O4 P1 Sc1 (P6_222) | PBEsol | lowest q = 0 optical phonon frequency ν_opt (minus sign if imaginary): -40.99 cm-1 | one-third of the trace of the high-frequency dielectric tensor: 2.581 | long-wavelength index of refraction (isotropic average): 1.606 | birefringence n_∥ − n_⊥ relative to the optic axis: 0.020
TiMo3 (Immm) | r²SCAN+SOC (remark: doubtful: it includes the strain energy of another functional's geometry) | formation energy from the elements: -0.12 eV per atom
Fr2 Li1 Na1 S2 (P-4m2) | MVS (remark: doubtful) | m_e*: 0.65 m_e
F6 N1 O2 P1 (C2/m), +2% biaxial strain parallel to (001) | BLYP+D3(BJ) | average volume per atom: 11.4 A^3/atom
Au2 Hg1 Sc3 (P4/mmm) | r2SCAN | D_calc: 10.08 g/cm³ | average nearest-neighbor distance ⟨d_NN⟩: 2.939 Å | length of lattice vector a: 3.418 Å | c lattice constant: 10.29 Å | average of the 8 shortest interatomic distances from the Au site: 2.933 Å
Cs1 F6 Sn1 Tl1 (P312) | PBEsol+D3(BJ) (remark: doubtful: it relaxed to a cell whose proportions differ from the given one's by over 8%) | directionally averaged hole effective mass (harmonic mean): 4.267 m_e
Al1 As1 S1 Si1 (P3m1) | r²SCAN+D3(BJ) | directionally averaged hole effective mass (harmonic mean): 0.497 m_e | median optical transition energy: 5.173 eV
C4H4N8O2 (P2_1/c), uniaxial strain ε = +1.2% along [001] | HISS | calculated minimum direct band gap: 4.148 eV
Al8 Co1 Mo2 Pt1 (R3) | EAM (force field) (remark: doubtful: it relaxed to a cell whose proportions differ from the given one's by over 8%) | average volume per atom: 15.9 A^3/atom
Mo3Rh (Pm-3n) | r2SCAN | density of states N(E) averaged over approximately E_F ± 0.2 eV: 1.227 states/eV per atom
Bi2S2Se (R-3m) | r²SCAN+D3(BJ) | average volume per atom: 27.1 A^3/atom
Ca1 Pb2 S3 (I4/mmm) | SevenNet-l3i5 (machine-learned potential) | average volume per atom: 26.0 A^3/atom
In1 La1 Ni2 (Pmma) | MS-PBEl (remark: doubtful: it includes the strain energy of another functional's geometry) | formation energy from the elements: -0.42 eV per atom
Au4 Co1 Ru4 (I4/mmm), -2.4% biaxial strain parallel to (100) | HISS (remark: doubtful) | energy relative to the unstrained structure: 11.84 meV/atom | direction-averaged in-plane stress σ_ip (positive for tension): -5.151 GPa
Cu2 La3 Sn4 (C2/m) | HSEsol+SOC | calculated bandgap: 0.00 eV
Al8N3As4Sb (P3m1), on the lattice of Ga8N3As4Sb | r2SCAN | average nearest-neighbor distance ⟨d_NN⟩: 2.171 Å